Simulation summary

Within HSE06 + spin-orbit coupling, electron transport in SnInCuS<sub>4</sub> in Imma is found to have a Seebeck coefficient S at T = 900 K and doping concentration 1e+18 cm⁻³ of -581 uV/K, a Seebeck coefficient S at T = 900 K and doping concentration 1e+19 cm⁻³ of -387 uV/K, a Seebeck coefficient S at T = 900 K and doping concentration 1e+20 cm⁻³ of -199 uV/K and a Seebeck coefficient S at T = 900 K and doping concentration 1e+21 cm⁻³ of -63 uV/K. Electron transport in LaBN<sub>2</sub> in P-1 was studied in r²SCAN + spin-orbit coupling, where its Seebeck coefficient S at T = 900 K and doping concentration 1e+18 cm⁻³ equals -719 uV/K, its Seebeck coefficient S at T = 900 K and doping concentration 1e+19 cm⁻³ equals -521 uV/K, its Seebeck coefficient S at T = 900 K and doping concentration 1e+20 cm⁻³ equals -323 uV/K and its Seebeck coefficient S at T = 900 K and doping concentration 1e+21 cm⁻³ equals -130 uV/K. Within r²SCAN + spin-orbit coupling, valence-band holes in MgAs<sub>4</sub> in P4<sub>1</sub>2<sub>1</sub>2 (remark: The undoped crystal's own electrons and holes change the coefficient by 10 μV/K or more up to 10¹⁸ per cm³ at 900 K, and the second set's often at heavier doping and lower temperature too. Those values hang on the gap, and on giving electrons and holes the same relaxation time. r2SCAN usually makes a gap too narrow. HSE06 gives these bands a gap of 1.45 eV) is found to have a Seebeck coefficient S at T = 900 K and doping concentration 1e+18 cm⁻³ of 612 uV/K, a Seebeck coefficient S at T = 900 K and doping concentration 1e+19 cm⁻³ of 545 uV/K, a Seebeck coefficient S at T = 900 K and doping concentration 1e+20 cm⁻³ of 350 uV/K and a Seebeck coefficient S at T = 900 K and doping concentration 1e+21 cm⁻³ of 157 uV/K. Within HSE06 + spin-orbit coupling, electron transport in CsAlO<sub>2</sub> (cesium aluminate) in Fd-3m is found to have a Seebeck coefficient S at T = 900 K and doping concentration 1e+18 cm⁻³ of -519 uV/K, a Seebeck coefficient S at T = 900 K and doping concentration 1e+19 cm⁻³ of -325 uV/K, a Seebeck coefficient S at T = 900 K and doping concentration 1e+20 cm⁻³ of -168 uV/K and a Seebeck coefficient S at T = 900 K and doping concentration 1e+21 cm⁻³ of -129 uV/K.